First-principles data

According to r²SCAN+U, YFePoO6 (space group P-31c) has an E(VB) − E(VB−1) in the spin channel of the valence-band maximum of 0.00 eV. According to r2SCAN meta-GGA, Ta4Ru5Sn (space group P4/mmm) has a maximum ρλ over the transport axes of 54.8 ×10⁻¹⁶ Ω m² and a transport spin polarization Pt of 31 %. At the r²SCAN+rVV10 level, HfSnBr6 (space group P-31c) shows an effective mass of electrons of 8.80 m_0. At the r2SCAN meta-GGA level, Sr2Pt3ZnSi4 (space group P-4m2) shows a per-atom electron population of the occupied Pt(5d) states of 9.1, a mean energy of the filled platinum 5d states measured from the Fermi level of -4.11 eV, a per-atom electron population of the occupied Zn(3d) states of 9.9, a mean energy of the filled zinc 3d states measured from the Fermi level of -7.60 eV, a per-atom electron population of the occupied Si(3p) states of 3.2 and a mean energy of the filled silicon 3p states measured from the Fermi level of -3.44 eV. At the r2SCAN meta-GGA level, LuRhF6 (space group Fm-3m) shows a minimum Rh–F interatomic distance of 1.97 Å and a minimum Lu–F interatomic distance of 2.12 Å. According to r2SCAN meta-GGA, Sc5Pt4Al (space group P4/mmm) has a per-atom electron population of the occupied Sc(3d) states of 1.8, a mean energy of the filled scandium 3d states measured from the Fermi level of -2.83 eV, a per-atom electron population of the occupied Pt(5d) states of 9.0, a mean energy of the filled platinum 5d states measured from the Fermi level of -3.80 eV, a per-atom electron population of the occupied Al(3p) states of 2.5 and a mean energy of the filled aluminum 3p states measured from the Fermi level of -2.60 eV. At the r²SCAN+rVV10 level, Ba3Au4P2 (space group C2/m) shows an average Bader charge of Ba of 1.37 e, an average Bader charge of Au of -0.64 e and an average Bader charge of P of -0.78 e. At the r²SCAN+rVV10 level, C8H18BrLiN2O4 (space group Fdd2) shows a c-axis electron effective mass of 3.8 m_0, an electron effective mass along [010] of 4.8 m_0 and an electron effective mass along the a axis of 5.0 m_0. At the r2SCAN meta-GGA level, SrPtF5 (space group C2/c) shows a light transmittance τv of a 10 nm layer of 98 %, a spectral width of the hyperbolic regime of 2.76 eV and an average interband ε₂ between 800 and 2500 nm of 0.02. At the r2SCAN meta-GGA level, Pd2Se3 (space group Pbcn) shows an average Bader charge of Pd of 0.26 e and an average Bader charge of Se of -0.18 e. According to r²SCAN+rVV10 shifted to the HSE06 gap, SrSeS2 (space group C2/c) has a theoretical absorption onset energy minus bandgap of 0.13 eV, a direct optical absorption onset E_onset at 10 μm⁻¹ of 2.30 eV, a direct optical absorption coefficient α at λ = 589 nm of 6.8 per μm and an ideal solar cell efficiency for a 0.5 μm thick absorber with direct absorption only of 25.3 %. At the r²SCAN+rVV10 shifted to the HSE06 gap level, CsH2F (space group Pmmn) shows a refractive index na at 589 nm of 1.50, a refractive index at 589 nm for light polarized along b of 1.47 and a real part of the refractive index for E ∥ c at 589 nm of 1.48. According to r2SCAN meta-GGA, ScAmO3 (space group Pnma) has an energy above the convex hull of 10 meV per atom, a cohesion energy of 6.49 eV atom⁻¹, a crystallographic density Dx of 8.69 g/cc and a formation energy with SOC of -3.559 eV atom⁻¹. According to r2SCAN meta-GGA, Sr4Tl3Pb (space group I4/mmm) has an average Bader volume per Sr atom of 22.0 Å^3, an average Bader volume per Tl atom of 44.8 Å^3 and an average Bader volume per Pb atom of 49.5 Å^3. According to r²SCAN+rVV10, Hg3SiO2F6 (space group P-3m1) has an energy above the convex hull of 0.0 meV per atom, a cohesion energy of 3.57 eV atom⁻¹, a crystallographic density Dx of 7.09 g/cc and a formation energy with SOC of -2.062 eV atom⁻¹. According to r2SCAN meta-GGA, Ca3Ir4Ge4 (space group Immm) has a per-atom electron population of the occupied Ir(5d) states of 8.3, a mean energy of the filled iridium 5d states measured from the Fermi level of -2.65 eV, a per-atom electron population of the occupied Ge(4s) states of 1.5, a mean energy of the filled germanium 4s states measured from the Fermi level of -9.24 eV, a per-atom electron population of the occupied Ge(4p) states of 3.1 and a mean energy of the filled germanium 4p states measured from the Fermi level of -3.59 eV. According to r2SCAN meta-GGA, YAg5Zn7 (space group Imm2) has a partial DOS of Y 4d states at EF per eV and Y atom of 1.70, a partial DOS of Ag 4d states at EF per eV and Ag atom of 0.056 and a partial DOS of Zn 3d states at EF per eV and Zn atom of 0.007. According to r2SCAN meta-GGA, NdFe2Ge2 (space group I4/mmm) has an EFG tensor eigenvalue Vzz for Fe of -0.65 ×10²¹ V/m², an EFG asymmetry parameter η at the Fe site of 0.00, an EFG tensor eigenvalue Vzz for Ge of 8.03 ×10²¹ V/m², an EFG asymmetry parameter η at the Ge site of 0.00, a magnitude of the Ge quadrupole coupling constant of 38.1 MHz and a highest zero-field quadrupole resonance frequency of the Ge nuclei of 6.34 MHz. According to r2SCAN meta-GGA, Sc8Se3S4 (space group C2/m) has an Im ε_inter at ħω = 3 eV of 3.3 and an Im ε_inter at ħω = 5 eV of 5.3. At the r2SCAN meta-GGA level, SrAgGaAl2 (space group Imm2) shows an E_form of -0.34 eV atom⁻¹. According to r²SCAN+rVV10, Sr2Ge2Bi (space group Cmmm) has an average Bader volume per Sr atom of 20.4 Å^3, an average Bader volume per Ge atom of 28.7 Å^3 and an average Bader volume per Bi atom of 44.2 Å^3. According to r2SCAN meta-GGA, Ta2Ni2Au (space group P4/mbm) has an E_form of -0.20 eV atom⁻¹. At the r2SCAN meta-GGA level, Ti6CuC4 (space group Cmcm) shows an average Bader charge of Ti of 1.57 e, an average Bader charge of Cu of -1.61 e and an average Bader charge of C of -1.95 e. At the r2SCAN meta-GGA level, EuPd3 (space group Pm-3m) shows a small-sphere absorption in water over the 400–700 nm range of 12 μm²/μm³ and a small-sphere absorption in water over the 700–1350 nm range of 6.4 μm²/μm³. According to r2SCAN meta-GGA, Th3AmO8 (space group R-3m) has an effective mass of conduction electrons within the a–b plane of 11 m_0. According to r2SCAN meta-GGA, PrRhSi2 (space group Cmcm) has a G of 51.8 GPa, a Young's modulus of elasticity of 137 GPa, a Poisson's ratio of 0.32, a crystallographic density Dx of 6.60 g/cc, a bulk modulus of 124 GPa and an elastic anisotropy index Aᵁ of 0.15. According to r2SCAN meta-GGA, Hf5Al3N (space group P63/mcm) has an unscreened plasma energy of the conduction electrons of 2.72 eV, a lowest of the three principal unscreened plasma energies of 2.06 eV, an energy of the lowest-lying plasmon of 16.99 eV, a plasmonic FOM (−Re ε/Im ε) at 633 nm of 0.02, an opaque-surface solar absorptance α_sol of 46 % and a light transmittance τv of a 10 nm layer of 25 %. According to r2SCAN meta-GGA, CuNiSe2 (space group P-1) has a magnitude of the Ni quadrupole coupling constant of 22.1 MHz and a highest zero-field quadrupole resonance frequency of the Ni nuclei of 11.5 MHz. According to r²SCAN+rVV10, Y6BiSb3Se2 (space group C2/m) has an average Bader volume per Y atom of 16.7 Å^3, an average Bader volume per Bi atom of 42.0 Å^3, an average Bader volume per Sb atom of 41.0 Å^3 and an average Bader volume per Se atom of 34.5 Å^3. According to r²SCAN+rVV10, Ca3SbP (space group P21/c) has a per-atom electron population of the occupied Sb(5s) states of 1.8, a VBM-referenced center of mass of the occupied Sb 5s partial DOS of -8.42 eV, a per-atom electron population of the occupied Sb(5p) states of 4.9, a VBM-referenced center of mass of the occupied Sb 5p partial DOS of -1.55 eV, a per-atom electron population of the occupied P(3p) states of 5.0 and a VBM-referenced center of mass of the occupied P 3p partial DOS of -1.45 eV. At the r²SCAN+rVV10 level, C9H11IO3 (space group P-1) shows an effective mass of electrons of 4.40 m_0. According to r2SCAN meta-GGA, cadmium metastannate (CdSnO3) (space group Pnma) has a B0 of 186 GPa. As measured, CdSnO3 (phase not stated) has a bulk modulus of 185 GPa.